Calculated properties

At the r²SCAN level, wurtzite GaN alloyed with Sc at 50% of cation sites, where Sc-containing and Sc-free basal cation planes alternate (variable-cell relaxation to zero stress, Ga24Sc24N48 supercell, single-domain state) (remark: the same calculation in r2SCAN+rVV10 missed its lab check) shows a 33 component of the piezoelectric strain tensor d of 12.9 pm/V, a 31 component of the piezoelectric strain tensor d of -4.9 pm/V, a 15 component of the piezoelectric strain tensor d of -4.8 pm/V and a piezoelectric strain coefficient d33,f of a laterally clamped film, along c of 7.25 pm/V.

At the GGA-PBEsol level, wurtzite Ga0.75Sc0.25N with B on 12.5% of the cation sites (stress-free, one quasi-random Ga30Sc12B6N48 cell, single domain) (remark: the same calculation in r2SCAN+rVV10 missed its lab check) shows a 33 component of the piezoelectric strain tensor d of 14.2 pm/V, a 31 component of the piezoelectric strain tensor d of -5.3 pm/V, a 15 component of the piezoelectric strain tensor d of -2.3 pm/V and a piezoelectric strain coefficient d33,f of a laterally clamped film, along c of 8.95 pm/V.

According to HSE, wurtzite GaN with Fe on 8.33% of the cation sites (stress-free, one quasi-random Ga44Fe4N48 cell, single domain) (remark: the same calculation in r2SCAN+rVV10 missed its lab check) has a 33 component of the piezoelectric strain tensor d of 2.7 pm/V, a 31 component of the piezoelectric strain tensor d of -1.4 pm/V, a 15 component of the piezoelectric strain tensor d of -2.8 pm/V and a piezoelectric strain coefficient d33,f of a laterally clamped film, along c of 1.98 pm/V.

At the LDA level, wurtzite Ga0.75Sc0.25N with Al on 16.7% of the cation sites (stress-free, one quasi-random Ga28Sc12Al8N48 cell, single domain) (remark: the same calculation in r2SCAN+rVV10 missed its lab check) shows a 33 component of the piezoelectric strain tensor d of 10.9 pm/V, a 31 component of the piezoelectric strain tensor d of -4.3 pm/V, a 15 component of the piezoelectric strain tensor d of -3.6 pm/V and a piezoelectric strain coefficient d33,f of a laterally clamped film, along c of 6.73 pm/V.

At the GGA-PBEsol level, wurtzite Al0.67Sc0.33N:Zn (12.5% of cation sites) with compensating N vacancies (4.17% of N sites) (stress-free, Al26Sc16Zn6N46 SQS supercell, one configuration, monodomain) (remark: the same calculation in r2SCAN+rVV10 missed its lab check) shows a 33 component of the piezoelectric strain tensor d of 32.9 pm/V, a 31 component of the piezoelectric strain tensor d of -11.5 pm/V, a 15 component of the piezoelectric strain tensor d of -2.8 pm/V and a piezoelectric strain coefficient d33,f of a laterally clamped film, along c of 16.31 pm/V.

According to r²SCAN, Li-Ta co-doped wurtzite AlN with 8.33% Li and 8.33% Ta on the cation sites (stress-free, Al40Li4Ta4N48 SQS supercell, one configuration, monodomain) (remark: the same calculation in r2SCAN+rVV10 missed its lab check) has a 33 component of the piezoelectric strain tensor d of 11.8 pm/V, a 31 component of the piezoelectric strain tensor d of -3.9 pm/V, a 15 component of the piezoelectric strain tensor d of -2.2 pm/V and a piezoelectric strain coefficient d33,f of a laterally clamped film, along c of 8.39 pm/V.

According to GGA-PBEsol, Si-doped polar orthorhombic Hf0.5Zr0.5O2 (Pca2₁) with Si on 9.38% of cation sites (zero stress, single Zr15Hf14Si3O64 SQS, single domain, axis 1 ∥ long axis, axis 3 ∥ P (fluorite reference)) (remark: not checked against measurements; uncertain, as one strain is very soft; functionals disagree widely) has a 33 component of the piezoelectric strain tensor d of -10.2 pm/V.

At the r²SCAN level, Y-substituted wurtzite AlN (25% cation-site substitution) (stress-free, Al36Y12N48 SQS supercell, one configuration, monodomain) (remark: the same calculation in r2SCAN+rVV10 missed its lab check) shows a 33 component of the piezoelectric strain tensor d of 11.6 pm/V, a 31 component of the piezoelectric strain tensor d of -5.0 pm/V, a 15 component of the piezoelectric strain tensor d of -4.6 pm/V and a piezoelectric strain coefficient d33,f of a laterally clamped film, along c of 7.11 pm/V.

At the HSE level, La-substituted wurtzite AlN (8.33% cation-site substitution) (stress-free, Al44La4N48 SQS supercell, one configuration, monodomain) (remark: the same calculation in r2SCAN+rVV10 missed its lab check) shows a 33 component of the piezoelectric strain tensor d of 6.3 pm/V, a 31 component of the piezoelectric strain tensor d of -2.7 pm/V, a 15 component of the piezoelectric strain tensor d of -4.3 pm/V and a piezoelectric strain coefficient d33,f of a laterally clamped film, along c of 4.53 pm/V.

According to r²SCAN, Pca2₁ HfO2 with 6.25% In on cation sites, compensated by vacancies on 1.56% of O sites (zero stress, single Hf30In2O63 SQS, single domain, axis 1 ∥ long axis, axis 3 ∥ P (fluorite reference)) (remark: not checked against measurements) has a 33 component of the piezoelectric strain tensor d of -1.3 pm/V, a 31 component of the piezoelectric strain tensor d of -3.4 pm/V, a 32 component of the piezoelectric strain tensor d of -1.4 pm/V, a 15 component of the piezoelectric strain tensor d of -2.3 pm/V, a 24 component of the piezoelectric strain tensor d of 6.6 pm/V and a piezoelectric strain coefficient d33,f of a laterally clamped film, along c of -2.67 pm/V.

At the r2SCAN+rVV10 level, Hf0.5Zr0.5O2, polar orthorhombic Pca21 structure, O sublattice 6.25% vacant with no charge compensation (zero stress, single Hf16Zr16O60 SQS, single domain, axis 1 ∥ long axis, axis 3 ∥ P (fluorite reference)) (remark: not checked against measurements) shows a 33 component of the piezoelectric strain tensor d of -6.2 pm/V, a 31 component of the piezoelectric strain tensor d of -0.9 pm/V, a 32 component of the piezoelectric strain tensor d of -1.9 pm/V, a 15 component of the piezoelectric strain tensor d of -2.0 pm/V, a 24 component of the piezoelectric strain tensor d of 7.2 pm/V and a piezoelectric strain coefficient d33,f of a laterally clamped film, along c of -7.18 pm/V.

At the LDA level, polar orthorhombic (Pca21) HfO2 with Gd on 12.5% of the cation sites, Ti on 6.25% of the cation sites and compensating vacancies on 3.12% of the O sites (stress-free, one quasi-random Hf26Gd4Ti2O62 cell, single domain, axis 1 the long one and 3 along the polarization as counted from fluorite) (remark: not checked against measurements; the polar phase is strongly distorted) shows a 33 component of the piezoelectric strain tensor d of -1.4 pm/V, a 31 component of the piezoelectric strain tensor d of -0.2 pm/V, a 32 component of the piezoelectric strain tensor d of -0.8 pm/V, a 15 component of the piezoelectric strain tensor d of 1.5 pm/V, a 24 component of the piezoelectric strain tensor d of 9.6 pm/V and a piezoelectric strain coefficient d33,f of a laterally clamped film, along c of -1.75 pm/V.